Calculated properties

Compound & Symmetry & System & Functional & Remark & Result \\
\hline
NaHCN$_2$ & No. 57 & point defect N$_{C}^{0}$, 40-atom host supercell, chemical potentials taken from the elemental phases & SCAN+rVV10 & doubtful: it includes the strain energy of another functional's geometry & ΔE$_f$ 2.31 eV \\
In$_3$GaN$_4$ & No. 121 & - & r2SCAN & - & bulk modulus B 151 GPa \\
MgCd$_4$S$_2$Se$_3$ & No. 8 & point defect Li$_{Cd}$ (site 2 of 4), 1/12 substitution & optB88-vdW & doubtful: it includes the strain energy of another functional's geometry & substitutional energy -0.13 eV \\
Hf$_5$BN$_4$ & No. 87 & - & BLYP & - & N(E) within ~0.4 eV of E$_F$ 0.252 states/eV per atom \\
B2 TiCo & No. 221 & - & PBEsol+DMFT & - & maximum long-time d-shell magnetic moment in the paramagnetic phase 0.491 μ_B; largest instantaneous d-shell moment m$_{inst}$ 1.625 μ_B; quasiparticle mass enhancement factor m*/m$_b$ 1.710 \\
HfAu$_5$(100) slab & No. 12 & 13.2 Å thick & r2SCAN & - & surface formation energy 1.12 J/m2 \\
CaMg$_3$(10-11) slab & No. 194 & 7.9 Å thick & PET-OMAD-S (machine-learned potential) & - & surface formation energy 0.64 J/m2 \\
Cd$_6$ZnHgS$_6$Te$_2$ & No. 1 & - & Stillinger-Weber (force field) & - & transverse wave speed c$_T$ in a polycrystalline solid 2.416 km/s; Debye temperature derived from elastic moduli 269.4 K \\
Ca$_6$VS$_4$O$_4$ & No. 139 & - & PBEsol & doubtful: the cell and its end members may not have kept one structure & mixing energy relative to Ca$_6$VO$_8$ and Ca$_6$VS$_8$ in the Fm-3m structure 239.7 meV atom⁻¹ \\
Ac1 Na1 Pb2 S4 & I-4m2 & - & SevenNet-l3i5 (machine-learned potential) & - & elastic stiffness constant C$_{44}$ 18.26 GPa; polycrystalline Poisson's ratio ν (Hill average) 0.272; v$_L$ (polycrystal) 3.691 km/s; transverse wave speed c$_T$ in a polycrystalline solid 2.065 km/s; Debye temperature derived from elastic moduli 228.2 K \\
scandium(III) bromide & - & 2D form & HSE06 & - & VBM depth below vacuum 8.13 eV \\
Sc$_3$AgIn$_2$(110) slab & No. 123 & 9.5 Å thick & HISS & - & calculated E$_g$ 0.00 eV \\